First-principles data

[r²SCAN] Ga₃NiIr₄Y₂ [#21], Ge on the Ga site (4-fold site), on 1 of 9 sublattice sites: ΔE_sub = -0.07 eV
[PET-OMat-S (machine-learned potential)] Ba2MgAg7 [P-4m2], Ca substituting for Mg, 1 in 4: ΔE_sub = -0.17 eV
[r²SCAN] TlScTe₂ [#166], Br on the Te site, on 1 of 14 sublattice sites: ΔE_sub = -0.14 eV
[r²SCAN] Mg2WMoO6 [R3], Zn substituting for Mg (site 1 of 2), 1 in 8: ΔE_sub = 2.82 eV
[r²SCAN+SOC] CsZn4P3 [P4/mmm], Sr substituting for Cs, 1 in 4 (remark: doubtful): ΔE_sub = -0.01 eV
[PET-OMat-S (machine-learned potential)] InSe [#59], Cd on the In site (6-fold site), on 1 of 12 sublattice sites: ΔE_sub = 0.12 eV
[r²SCAN] InCu₆Ag [#187], Mn on the Cu site (site 1 of 2), on 1 of 18 sublattice sites: ΔE_sub = 0.06 eV
[MACE-MPA-0+D3(BJ) (machine-learned potential)] BiBr [#2], Sn on the Bi site (site 3 of 4), on 1 of 16 sublattice sites: ΔE_sub = 0.40 eV